Simulation summary

HSE06 + spin-orbit coupling predicts that the Ga0.6875In0.3125P/AlP0.1875As0.8125 interface, strained to GaAs (001) has a CBO (AlP0.1875As0.8125 − Ga0.6875In0.3125P) of -0.211 eV, a VBO (Ga0.6875In0.3125P − AlP0.1875As0.8125) of 0.210 eV, a computed energy gap of Ga0.6875In0.3125P of 1.960 eV and a computed energy gap of AlP0.1875As0.8125 of 1.959 eV.
a dielectric-dependent hybrid + spin-orbit coupling gives the Pb0.5Sr0.5HfO3/SrTi0.75Hf0.25O3 interface, strained to LaAl0.25Sc0.75O3 (001) (remark: this method failed a lab check: barrier for electrons) a CBO (SrTi0.75Hf0.25O3 − Pb0.5Sr0.5HfO3) of -0.878 eV.
a dielectric-dependent hybrid + spin-orbit coupling predicts that the β-In0.5Al1.5O3/β-Ga1.25Al0.75O3 interface, strained to β-Ga2O3 (001) has a CBO (β-Ga1.25Al0.75O3 − β-In0.5Al1.5O3) of -0.197 eV, a computed energy gap of β-In0.5Al1.5O3 of 6.107 eV and a computed energy gap of β-Ga1.25Al0.75O3 of 5.714 eV.
HSE06 + spin-orbit coupling predicts that the Al0.5625Ga0.4375P0.8125Sb0.1875/AlAs0.3125P0.375Sb0.3125 interface, strained to GaAs (001) has a CBO (AlAs0.3125P0.375Sb0.3125 − Al0.5625Ga0.4375P0.8125Sb0.1875) of -0.051 eV, a VBO (Al0.5625Ga0.4375P0.8125Sb0.1875 − AlAs0.3125P0.375Sb0.3125) of -0.156 eV, a computed energy gap of Al0.5625Ga0.4375P0.8125Sb0.1875 of 1.634 eV and a computed energy gap of AlAs0.3125P0.375Sb0.3125 of 1.427 eV.
HSE06 + spin-orbit coupling predicts that the Zn0.0625Mg0.9375S0.5625Se0.4375/Cd0.5Zn0.5Se interface, strained to InP (001) has a CBO (Cd0.5Zn0.5Se − Zn0.0625Mg0.9375S0.5625Se0.4375) of -0.974 eV, a VBO (Zn0.0625Mg0.9375S0.5625Se0.4375 − Cd0.5Zn0.5Se) of -0.951 eV, a computed energy gap of Zn0.0625Mg0.9375S0.5625Se0.4375 of 3.676 eV and a computed energy gap of Cd0.5Zn0.5Se of 1.751 eV.
HSE06 + spin-orbit coupling gives the Ge0.78125Si0.21875/Ge0.59375Si0.40625 interface, strained to Si0.46875Ge0.53125 (001) a CBO (Ge0.59375Si0.40625 − Ge0.78125Si0.21875) of -0.086 eV, a VBO (Ge0.78125Si0.21875 − Ge0.59375Si0.40625) of 0.196 eV, a computed energy gap of Ge0.78125Si0.21875 of 0.847 eV and a computed energy gap of Ge0.59375Si0.40625 of 0.956 eV.
HSE06 + spin-orbit coupling gives Zn0.125Cd0.875S0.5625Te0.4375/GaAs0.1875Sb0.8125 on InAs(110) (remark: this method failed a lab check: barrier for electrons) a CBO (GaAs0.1875Sb0.8125 − Zn0.125Cd0.875S0.5625Te0.4375) of 0.125 eV.
HSE06 + spin-orbit coupling predicts that Zn0.375Cd0.625Se/Zn0.5Cd0.5Se on InP(110) has a CBO (Zn0.5Cd0.5Se − Zn0.375Cd0.625Se) of 0.050 eV, a VBO (Zn0.375Cd0.625Se − Zn0.5Cd0.5Se) of 0.066 eV, a computed energy gap of Zn0.375Cd0.625Se of 1.631 eV and a computed energy gap of Zn0.5Cd0.5Se of 1.748 eV.